First-principles data

When LaPd6B2 (#191) is calculated with r²SCAN, the maximum phonon frequency ω_max at the Gamma point (no NAC) is 596 1/cm, the lowest optical phonon frequency is 76 1/cm and the La vibrational wavenumber (in phase with its own images) is 92 1/cm.
We ran a learned potential, which relaxed it where DFT didn't on Ag3S8 (#148) and found that its MLIP-optimized volume is 19.71 Å3/atom, its energy of formation from structural optimisation using only a machine-learning force field is 0.115 eV/atom and its distance to the convex hull for the structure optimised solely with a machine-learnt potential is 145 meV atom⁻¹.